Computed values

r2SCAN+rVV10 run on amorphous SbSeS (atomic ratio Sb:Se:S = 29:33:38) finished: high-frequency dielectric constant ε∞ = 7.68, εs = 16.5